With ωB97M-V//ωB97X-D3(BJ), we obtain for gaseous NiI(NH2) (name: amidoiodonickel) (remark: not checked against measurements) a vertical ionization energy of 8.98 eV and an adiabatic electron affinity (EA_a) of 2.22 eV. Calculations on gaseous BH3(NH3) (name: amminetrihydridoboron) with CCSD(T)//ωB97X-D3(BJ) (remark: not checked against measurements) yield a vertical ionization energy of 10.78 eV and an IE_ad of 9.24 eV. With PBE0-D3(BJ)//ωB97X-D3(BJ), we obtain for gaseous isoprene (name: 2-methyl-1,3-butadiene) a vertical ionization energy of 8.66 eV and an IE_ad of 8.45 eV. Calculations on gaseous ZrS2 (name: zirconium disulfide) with ωB97M-V//ωB97X-D3(BJ) (remark: not checked against measurements) yield a vertical ionization energy of 8.41 eV, an IE_ad of 8.10 eV, a vertical electron affinity (VEA) of 2.03 eV, an adiabatic electron affinity (EA_a) of 2.16 eV and a VDE of the anion of 2.23 eV. Calculations on gaseous ReF5 (name: rhenium pentafluoride) with PBE0-D3(BJ)//ωB97X-D3(BJ) (remark: not checked against measurements) yield a vertical ionization energy of 10.66 eV, an IE_ad of 10.23 eV, a vertical electron affinity (VEA) of 2.07 eV, an adiabatic electron affinity (EA_a) of 3.20 eV and a VDE of the anion of 4.04 eV. With B2GP-PLYP-D3(BJ)//ωB97X-D3(BJ), we obtain for gaseous MoMe(CO)2 (name: dicarbonyl(methyl)molybdenum) (remark: not checked against measurements) a vertical ionization energy of 7.62 eV, an IE_ad of 7.34 eV and a vertical electron affinity (VEA) of 1.50 eV. Calculations on gaseous AsH(tBu) (name: (tert-butyl)hydridoarsenic) with PBE0-D3(BJ)//ωB97X-D3(BJ) (remark: not checked against measurements) yield a vertical ionization energy of 8.32 eV, an IP_ad (cation rearranges during geometry optimization) of 7.62 eV, a vertical electron affinity (VEA) of 0.93 eV, an adiabatic electron affinity (EA_a) of 1.01 eV and a VDE of the anion of 1.02 eV. Calculations on gaseous Te(SH)2 (name: bis(sulfanyl)tellurium) with ωB97M-V//ωB97X-D3(BJ) (remark: not checked against measurements) yield a vertical ionization energy of 8.79 eV, an IE_ad of 8.32 eV, an adiabatic electron affinity (EA_a) of 1.38 eV and a VDE of the anion of 2.69 eV. With B2GP-PLYP-D3(BJ)//ωB97X-D3(BJ), we obtain for gaseous WF3(OH) (name: trifluoro(hydroxo)tungsten) (remark: not checked against measurements) a vertical ionization energy of 9.06 eV, an IE_ad of 8.26 eV, a vertical electron affinity (VEA) of 0.80 eV, an adiabatic electron affinity (EA_a) of 1.50 eV and a VDE of the anion of 2.08 eV. Calculations on gaseous SeBr (name: selenium monobromide) with r2SCAN-D4//ωB97X-D3(BJ) (remark: not checked against measurements) yield a vertical ionization energy of 9.07 eV, an IE_ad of 9.02 eV, a vertical electron affinity (VEA) of 2.22 eV, an adiabatic electron affinity (EA_a) of 2.34 eV and a VDE of the anion of 2.41 eV. Calculations on gaseous Li(dmae) (name: (2-dimethylaminoethoxo)lithium) with PBE0-D3(BJ)//ωB97X-D3(BJ) (remark: not checked against measurements) yield a vertical ionization energy of 7.51 eV and an IE_ad of 7.16 eV. With CCSD(T)//ωB97X-D3(BJ), we obtain for gaseous Si(CF3)Cl (name: chloro(trifluoromethyl)silicon) (remark: not checked against measurements) a vertical ionization energy of 10.13 eV, an IE_ad of 9.63 eV, a vertical electron affinity (VEA) of 1.52 eV and a VDE of the anion of 1.96 eV.